DFT results

HSE06 run on orthorhombic Al2InNP2(100) surface [#44], slab thickness = 5.6 Å finished: ionization potential (IP) = 5.9 eV
LDA run on monoclinic Ag3BaCaO6Sr [#8] (remark: doubtful: it includes the strain energy of another functional's geometry) finished: ΔH_mix relative to BaSr2Ag3O6 (C2/m) and BaCa2Ag3O6 (C2/m) = 0.994 meV/atom
LAK run on monoclinic AuSnAs (gold tin arsenide) [#5], (100) facet, slab thickness = 10.0 Å (remark: doubtful: it includes the strain energy of another functional's geometry) finished: surface energy σ = 0.5 J/m²
r2SCAN run on Sn2STe [Pmc21], Se substituting for Te, 1 in 8 finished: substitution energy E_sub = -0.5 eV
PBEsol run on trigonal Hf6PSi2 [#157], neutral Si on the P site, 54-site supercell, all Δμ = 0 relative to the elemental phases finished: E_form = 1.1 eV
HSE06 run on monoclinic AsSb3Sc6Se2(010) surface [#12], slab thickness = 5.9 Å finished: near-Fermi-level density of states (DOS, window half-width ≈ 0.2 eV) = 0.414 states/eV per atom
r2SCAN+D3(BJ)-ATM+SOC run on Ca2Rh [Fm-3m], (111) surface, 3.9 Å film finished: surface energy σ = 0.7 J/m²
PBEsol run on tetragonal Hf3Ge2 (hafnium germanide) [#127], Na incorporated on the Hf sublattice (4-fold site), substitution level 1/18 finished: near-Fermi-level density of states (DOS, window half-width ≈ 0.4 eV) = 0.578 states/eV per atom
PET-OMat-S (machine-learned potential) run on monoclinic AlNa2ScSe3Te [#12] finished: average volume per atom = 24 Å3/atom
r2SCAN run on triclinic Ni8SnAs2 (nickel tin arsenide) [#2], (001) facet, slab thickness = 18.0 Å finished: near-Fermi-level density of states (DOS, window half-width ≈ 0.2 eV) = 0.693 states/eV per atom
r2SCAN+SOC run on rhombohedral BaHf4S8 (barium hafnium sulfide) [#166], neutral native Hf interstitial, calculated in a cell of 26 atoms finished: near-Fermi-level density of states (DOS, window half-width ≈ 0.4 eV) = 0.339 states/eV per atom
PBEsol run on Cs2GeBr6 [Fm-3m] finished: heat of formation = -1.3 eV per atom
SG4 run on monoclinic ordered InP0.5As0.25Sb0.25 [#8] finished: calculated gap between the highest occupied and lowest unoccupied levels = 0.067 eV
SCAN run on CsHgBrI2 [P21/m], (010) surface, 16.8 Å film finished: calculated bandgap = 2.4 eV
HSE06 run on SrZnC2N4 [P21/m], Se substituting for N (site 2 of 3), 1 in 16 finished: calculated widest gap in the density of states around EF = 1.667 eV, calculated gap between the highest occupied and lowest unoccupied levels = 1.667 eV, total spin moment ms of the cell = 1 μB, highest spin magnetic moment among all atomic sites = 0.210 μB
DSH run on GeS2 [Fdd2], V substituting for Ge (site 1 of 2), 1 in 12 finished: calculated widest gap in the density of states around EF = 3.534 eV, calculated gap between the highest occupied and lowest unoccupied levels = 3.534 eV, total spin moment ms of the cell = 1 μB, highest spin magnetic moment among all atomic sites = 1.116 μB [experimental value: undoped GeS2 (amorphous): optical gap = 3.07 eV]
PBEsol run on Ir3Co4 [P-1], (010) surface, 10.4 Å film finished: average nearest-neighbor distance = 2.469 angstrom, film thickness measured between the outermost atomic centers = 9.351 angstrom, minimum atomic pair distance r_min = 2.389 angstrom
r2SCAN run on MgZn2SSe2 [I-4m2] finished: heat of formation = -1.1 eV per atom
HSE06 run on SnHg3Se4 [I-42m], (100) surface, 6.3 Å film finished: conduction band minimum below the vacuum level = 3.8 eV
r2SCAN run on monoclinic CaY2HfAs4 (calcium yttrium hafnium arsenide) [#10], Ta incorporated on the Hf sublattice, substitution level 1/4 finished: substitution energy E_sub = 2.1 eV
LDA run on trigonal ordered Hf0.6Zr0.4S1.2Se0.8 [#156], neutral O in an interstitial position, 45-site supercell, all Δμ = 0 relative to the elemental phases (remark: doubtful: it includes the strain energy of another functional's geometry) finished: E_form = -2.4 eV
LDA run on orthorhombic Mg2ZnO3 (magnesium zinc oxide) [#40], (010) facet, slab thickness = 11.9 Å finished: ionization potential (IP) = 6.0 eV
PET-MAD-S 1.6 (machine-learned potential) run on monoclinic SnTe5 (tin telluride) [#10] finished: average volume per atom = 33 Å3/atom
HSE06 run on rhombohedral BaISbSr(11-20) surface [#160], slab thickness = 7.3 Å finished: surface energy σ = 0.5 J/m²